First-principles data

crystal; symmetry; system; method; remark; result
amorphous mixed oxide of indium, gallium and zinc in the atomic proportions 2:1:1; -; "Zn atom (bonded to 4 O; 3.31 Å from the defect) at interstitial H (charge -1; as H on metal; nearest metals In at 1.8 Å, In at 2.1 Å, In at 2.8 Å, Ga at 3.1 Å and In at 3.2 Å)"; HSE06 on r2SCAN geometries; "such values missed their lab check; a learned potential made the glass; usually not the lowest form at this charge"; ⁶⁷Zn C_Q 39.6 MHz
Rh(C₂H₄)₂(C5H7O2) on Al-precovered Rh(211) (5.6 Al per nm²); -; 1.78 nm² cell, acac: acetylacetonate; rev-vdW-DF2; it may split as it lands; "net adsorbate charge (Bader partitioning of the electron density) -0.89 e; work function shift upon adsorption -0.76 eV; largest harmonic frequency of the adsorbed species 3115 cm⁻¹"
amorphous In-Ga-Zn oxide (In:Ga:Zn = 3:1:1); -; "O atom (bonded to 2 In and 1 Ga; 2.96 Å from the defect) at an O vacancy (charge 0; the missing O was bonded to 3 In and 1 Zn; nearest metals In at 2.0 Å, In at 2.1 Å, Zn at 2.5 Å, In at 2.7 Å and Zn at 2.9 Å)"; r²SCAN; "not checked against measurements; a learned potential made the glass; it may ionize in a larger cell; with the core hole its sign may differ"; "initial-state O 1s core-level shift (CLS) from the mean O binding energy in the defect-free film -0.37 eV; initial-state chemical shift of the O 1s XPS binding energy from the same atom's defect-free value -0.03 eV"
an extra Ta atom in fluorosilicate glass (SiOF) with 7% F; -; charge +1, Fermi level at mid-gap, mean over cells' lowest sites; PBEsol on r2SCAN geometries; "not checked against measurements; the glass is a bond-switching model"; "heat of solution relative to bulk Ta 3.73 eV; solution energy with a gas-phase Ta atom as reference -5.20 eV"
cubic TiC (titanium carbide); Fm3̄m; Li dissolved, chemical potentials bounded by the elemental phases or spontaneous vacancy formation, competing compounds not considered; r²SCAN; not checked against measurements; "Ti-rich equilibrium activation enthalpy of interstitial diffusion, with its most stable site as the zero of energy 1.56 eV; C-rich equilibrium activation enthalpy of interstitial diffusion, with its most stable site as the zero of energy 1.56 eV"
surface reaction Al(CH₃)₂Cl(a) → Al(CH₃)₂(a) + Cl(a) on the Al termination of Al₃Ta(110) in the presence of 17.2 preadsorbed Al atoms per nm²; -; simulation cell of 1.4 nm² in the surface plane; rev-vdW-DF2; this method puts whole depositions too far uphill; reaction energy at infinite separation of the adsorbed species -0.02 eV
amorphous mixed oxide of indium, gallium and zinc in the atomic proportions 5:1:6; -; "O atom (bonded to 1 In, 1 Ga and 2 Zn; 3.81 Å from the defect) at interstitial H (charge +1; as a hydroxyl; nearest metals In at 2.5 Å, In at 2.6 Å, In at 2.7 Å, Ga at 2.7 Å and Zn at 3.0 Å)"; HSE06 on r2SCAN geometries; "such values missed their lab check; a learned potential made the glass"; ¹⁷O quadrupole coupling constant (C_Q) 2.08 MHz
tetragonal ZrSiO₄; I4₁/amd; Al atom occupying a Si lattice site (Al(Si)), charge +1, spin 1, about C2 symmetry, nucleus: Si with 4 O at 1.62 to 1.63 Å, 3.28 Å from the atom with the most spin, mean of 2 alike; r2SCAN on HSE06 geometries; a lower, rearranged state exists; Voronoi spin population of the atom -0.002 electrons